Simulation summary

## SiGe:V (F-43m, [V] = 1.5×10²¹ cm⁻³, 6.25% of the Si sublattice), ordered alloy supercell, periodic charge-neutral doping, pristine r2SCAN lattice constants, SOC not included
LAK on r2SCAN geometries results
remark: not checked against measurements
share of the conduction band edge on V: 23 %
spin splitting of the conduction band edge (minority minus majority): 0.049 eV